At the r2SCAN meta-GGA level, monoclinic ordered Mg₀.₆Hg₀.₄O (space group C2/m) shows an average Hg-site bond length (6 nearest neighbors) of 2.408 Å.

According to optB88-vdW, cubic sodium silver hafnium sulfide NaAg₃HfS₄ (space group P4̄3m) (+3.38% shear strain between [001] and [110]) has a calculated band gap of 1.2 eV.

At the SG4 level, rhombohedral ordered Ba₀.₅Sr₀.₅Te (space group R3̄m) (+3% uniaxial strain along [11-20]) shows a V/N of 39 A^3/atom.

At the optPBE-vdW level, monoclinic ordered Zr₁.₅Ti₁.₅C₂ (space group C2) shows a calculated band gap of 0.0 eV.

According to HSE12, trigonal strontium calcium oxide SrCa₂O₃ (space group P3̄m1) has a calculated band gap of 5.5 eV.

According to PET-MAD-S 1.6+D3(BJ) (machine-learned potential), Sc2WN4 (space group Fddd) (remark: without LO-TO splitting) has a highest optical phonon frequency at Γ of 918 cm^-1.

At the HSE06 hybrid DFT level, triclinic copper tin fluoride CuSnF₆ (space group P1̄) (-4.5% uniaxial strain along [010]) shows a unit cell dimension a of 5.177 Å, a b-axis lattice constant of 5.130 Å, a c-axis length of 5.435 Å, a mass density of 4.444 g/cm^3, a mean nearest-neighbour distance of 1.934 Å and a shortest Cu–neighbor distance in the first coordination shell of 1.930 Å.

According to PBE0, orthorhombic SiH₃Br (space group Cmc2₁) has a calculated direct band gap of 6.934 eV.

According to HISS, K2NaLiSSe (space group Pmm2) (remark: doubtful: it includes the strain energy of another functional's geometry) has an energy relative to the composition-weighted average of K₂Li₂SSe and K₂Na₂SSe in their P4mm forms of 27.61 meV/atom.

According to SOGGA, monoclinic Pt₂AgAu intermetallic (space group P2/m) (+1% biaxial strain in the (001) plane) (remark: without LO-TO splitting) has a highest optical phonon frequency at Γ of 202 cm^-1.

According to HSE06 hybrid DFT, trigonal Ga₃Al₃Sb₄As₂ (space group P3m1) has a calculated band gap of 1.0 eV.

According to WC, tetragonal MnRuSn₄ intermetallic (space group I422) has a DOS near EF (about ±0.4 eV) of 0.556 states/eV per atom, a spin polarisation near the Fermi level of -23.25 % and a largest single-site spin moment (m_max) of 2.878 Bohr magnetons.

According to DFT (PBEsol), CsKAuP (space group P21/m) (remark: doubtful) has a static dielectric constant κ of 14.

According to DFT (PBEsol), BeZnSi2Sb4 (space group I-4) has a ΔEf of 0.1 eV per atom.

According to DFT (PBEsol), cubic hafnium carbide Hf₄C (space group Pm3̄m) (remark: doubtful) has a DOS near EF (about ±0.2 eV) of 1.185 states/eV per atom.

According to HISS+SOC, Mo2ReSSe5 (space group Cm) (-0.8% biaxial strain in the (001) plane) has a calculated band gap of 0.0 eV.

According to DFT (PBEsol), cubic Na₂TiTeO₆ (space group Fm3̄m) has a min. optical phonon freq. at Γ (imag. as negative) of -146.2 cm^-1, a mean electronic dielectric constant ε∞ of 5.011, a lowest photon energy hν with α ≥ 10 μm⁻¹ of 3.064 eV, an optical reflectivity at a wavelength of 589 nm of 17.98 %, a 589 nm refractive index of 2.472 and a 589 nm extinction coefficient of 0.001.

According to r2SCAN meta-GGA, orthorhombic beryllium zinc selenide BeZn₂Se₃ (space group Imm2) has a min. optical phonon freq. at Γ (imag. as negative) of 74.00 cm^-1, a direction-averaged lattice contribution to the thermal conductivity at room temperature of 17.02 W m⁻¹ K⁻¹ and a mean κ_lat of the monoisotopic crystal at room temperature of 18.34 W m⁻¹ K⁻¹.

At the TASK level, tetragonal indium gallium telluride InGaTe₅ (space group I4̄) shows a calculated band gap of 1.7 eV.

According to PET-OMAD-S (machine-learned potential), tetragonal Ta₂NbRu intermetallic (space group P4/mmm) (-0.75% biaxial strain in the (100) plane) has an E(ε) − E(0) of 1.660 meV/atom and a half-trace of the in-plane stress tensor (compression negative) of -2.271 GPa.

At the DFT (PBEsol) level, orthorhombic Ba₂Hg₃Ga intermetallic (space group Pmm2) shows a mass density of 8.884 g/cm^3, a mean nearest-neighbour distance of 3.069 Å, a unit cell dimension a of 4.074 Å, a b-axis lattice constant of 4.953 Å, a c-axis length of 8.764 Å and an average Hg-site bond length (3 nearest neighbors) of 2.915 Å.

At the DFT-LDA level, orthorhombic ordered AlP₀.₅As₀.₂₅Sb₀.₂₅ (space group Pmm2) shows a V/N of 22 A^3/atom.

According to BEEF-vdW, rhombohedral SnGe₂C (space group R3m) has a V/N of 20 A^3/atom.

At the r2SCANh level, rhombohedral potassium yttrium indium chloride KYIn₂Cl₆ (space group R3) shows a V/N of 33 A^3/atom.